DFT results

Task: estimate the rev-vdW-DF2//r2SCAN+rVV10 result for the reaction O-H* + HfCl4 → O-HfCl3* + HCl (first ligand exchange) on amorphous Al2O3 with 7.2 OH per nm² (1.11 nm² cell) (remark: r2SCAN+rVV10 missed its lab check on barriers; one patch of a glass that a learned potential made; other bonds change too; the saddle may be that of another motion).
Answer: activation barrier (from the adsorbed state) 0.81 eV, transition-state energy (relative to the separated reactants) -1.32 eV, reverse barrier (from an intermediate) 0.11 eV and overall barrier (largest rise from any state to a later one, desorption included) 1.01 eV

Task: estimate the HSE06-D3(BJ)//r2SCAN+rVV10 result for the etch step (*Si)3SiH + Br2(g) → (*Si)3SiBr + HBr(g) (Br2 replacing H) on Si(111), with one H on each top Si atom (1.15 nm² cell) (remark: r2SCAN+rVV10 missed its lab check on barriers; a lower path may exist; other bonds change too; the products lie above the transition state; the saddle covers only part of the step).
Answer: activation barrier (from the adsorbed state) 0.86 eV and transition-state energy (relative to the separated reactants) 0.49 eV

Q: What does RPBE//r2SCAN+rVV10 give for the reaction Si2H6(g) → Si2H5* + H* (dissociative adsorption) at the two atoms of one dimer (bare Si and bare Si) on clean Ge(001)-(2×1) capped with a single atomic layer of Si (2.56 nm² cell) (remark: r2SCAN+rVV10 missed its lab check on barriers)?
A: The activation barrier (from the adsorbed state) is 0.18 eV, the transition-state energy (relative to the separated reactants) is 0.36 eV, the reverse barrier is 1.88 eV and the overall barrier (largest rise from any state to a later one) is 0.36 eV.

Task: estimate the r2SCAN+rVV10 result for the reaction O-H* + SiPh(OMe)3 → O-SiPh(OMe)2* + MeOH (first ligand exchange) on amorphous SiO2 with 4.1 OH groups per square nanometer (1.45 nm² cell) (remark: this method missed its lab check on barriers; one patch of a glass that a learned potential made).
Answer: activation barrier (from the adsorbed state) 1.30 eV, transition-state energy (relative to the separated reactants) -0.16 eV, reverse barrier (from the adsorbed products) 1.18 eV and overall barrier (largest rise from any state to a later one, desorption included) 1.30 eV

Q: What does rev-vdW-DF2//r2SCAN+rVV10 give for the reaction C2H4(g) → C2H4* (addition to dangling bonds; one C atom bonds to the bare site) at a bare C atom on otherwise H-covered diamond(111) (a neighbouring C bears H, 0.88 nm² cell) (remark: r2SCAN+rVV10 missed its lab check on barriers; a barrierless path may exist)?
A: The activation barrier (from the adsorbed state) is 0.22 eV, the transition-state energy (relative to the separated reactants) is 0.05 eV, the reverse barrier is 0.57 eV and the overall barrier (largest rise from any state to a later one) is 0.22 eV.

Task: estimate the r2SCAN+rVV10 result for the reaction SiMe2Cl2 → SiC2H6Cl* + Cl* (SiMe2Cl2 = dichlorodimethylsilane) on amorphous Si3N4, surface groups: 4.3 NH2/nm² + 4.3 NH/nm² (1.16 nm² cell) (remark: this method missed its lab check on barriers; its edge-sharing tetrahedra may be unusually reactive; one patch of a glass that a learned potential made; the slab has a lower form).
Answer: activation barrier (from the adsorbed state) 0.81 eV and transition-state energy (relative to the separated reactants) 0.24 eV

Q: What does r2SCAN on r2SCAN+rVV10 geometries give for the reaction Si-C + H2 → Si-H + H-C of one molecule with one Si-C bond in hydrogenated amorphous silicon-carbon alloy (a-SiC:H) with 42 at.% H (model composition Si40C44H60) (at the bond with the lowest transition state found) (remark: barely checked against measurements; the glass is a bond-switching model; probably about 0.2 eV too low, to judge by coupled cluster on molecules)?
A: The activation barrier (from the molecule's lowest state beside the bond) is 1.16 eV.

Q: What does r2SCAN+rVV10 give for the reaction H2 → H* + H* (with one H going to the surface's N) on bare tetragonal W2N(001), of the β-Mo2N type (1.46 nm² cell) (remark: this method missed its lab check on barriers; the adsorbed molecule has a nearly broken bond; the slab has a lower form)?
A: The activation barrier (from the adsorbed state) is 1.29 eV.

Q: What does HSE06-D3(BJ)//r2SCAN+rVV10 give for the reaction NH3(g) → NH2* + H* (dissociative adsorption; NH2 goes to the Al atom and H to the N atom) at two bonded surface atoms (bare Al and bare N) on clean AlN(11-20) (1.07 nm² cell) (remark: r2SCAN+rVV10 missed its lab check on barriers)?
A: The activation barrier (from the adsorbed state) is 1.32 eV, the transition-state energy (relative to the separated reactants) is -0.69 eV and the reverse barrier is 0.93 eV.

Q: What does RPBE//r2SCAN+rVV10 give for the etch step (*Ge)3GeF + H2O(g) → (*Ge)2GeF(OH) + *GeH (H2O breaking the Ge-Ge back bond) on (111) surface of germanium with every outermost atom terminated by a single hydrogen atom (1.25 nm² cell) (remark: r2SCAN+rVV10 missed its lab check on barriers)?
A: The activation barrier (from the adsorbed state) is 2.23 eV, the transition-state energy (relative to the separated reactants) is 2.18 eV and the reverse barrier is 1.09 eV.

Task: estimate the optB88-vdW//r2SCAN+rVV10 result for the reaction [C5H7O2]* + TiCl4 → Cl* + [C5H7O2]TiCl3* at a full inhibitor layer of acetylacetone (enol) (bound by Hacac → C5H7O2* + ½ H2; 3.4 per nm²), less one molecule per cell, on bare TiN(100) (1.78 nm² cell) (remark: not checked against measurements; from a constrained structure, not a true saddle; the adsorbed precursor is ionized, so this holds only at about one per cell).
Answer: activation barrier (from the adsorbed state) 0.26 eV

Task: estimate the r2SCAN+rVV10 result for the reaction HfCp2Me2 → Hf(C5H5)2Me* + Me* (HfCp2Me2 = bis(cyclopentadienyl)dimethylhafnium) on hydroxylated m-ZrO2(-111), bridging OH coverage 4.5 nm⁻² (1.33 nm² cell) (remark: this method missed its lab check on barriers; a lower path may exist; includes a rearrangement of the surface).
Answer: activation barrier (from the adsorbed state) 0.58 eV

Q: What does optB88-vdW//r2SCAN+rVV10 give for the reaction O-H* + HfCp(OMe)3 → O-Hf(C5H5)(OMe)2* + MeOH (HfCp(OMe)3 = (cyclopentadienyl)trimethoxohafnium) on amorphous TiO2 with 4.1 OH per nm² (1.46 nm² cell) (remark: r2SCAN+rVV10 missed its lab check on barriers; one patch of a glass that a learned potential made)?
A: The activation barrier (from the adsorbed state) is 0.37 eV and the transition-state energy (relative to the separated reactants) is -1.87 eV.

Task: estimate the r2SCAN+rVV10 result for the reaction B-N + HF → B-F + H-N of one molecule with one B-N bond in amorphous sp²-bonded BN (at one 1.46 Å bond picked for a low transition state, with the attacked B bonded to 3 N, and the leaving N to 3 B at angles of 95° and 139° to the bond) (remark: barely checked against measurements; the glass is a bond-switching model; probably about 0.2 eV too low, to judge by coupled cluster on molecules; the highest of 2 saddles; next to no barrier is left with zero-point energy).
Answer: activation barrier (from the molecule's lowest state beside the bond) 0.04 eV

Q: What does RPBE//r2SCAN+rVV10 give for the reaction W(CO)5* → W(CO)4* + CO* (further dissociation; following W(CO)6 → W(CO)5* + CO*; the grafted W is bonded to four Ru of the surface) on clean Ru(0001) (1.01 nm² cell) (remark: not checked against measurements; the saddle may be that of another motion)?
A: The activation barrier (from an intermediate) is 0.10 eV, the reverse barrier is 0.10 eV and the overall barrier (largest rise from any state to a later one) is 0.16 eV.

Q: What does rev-vdW-DF2//r2SCAN+rVV10 give for the reaction Si-H* + HfCl4 → Si-HfCl3* + HCl (ligand exchange on a hydrogen-ended surface) on 4H-SiC(0001), with one H on each top Si atom (0.98 nm² cell) (remark: not checked against measurements; on the hexagonally stacked one of this polytype's two terraces)?
A: The activation barrier (from the adsorbed state) is 2.72 eV, the transition-state energy (relative to the separated reactants) is 2.42 eV, the reverse barrier (from the adsorbed products) is 0.49 eV and the overall barrier (largest rise from any state to a later one, desorption included) is 2.72 eV.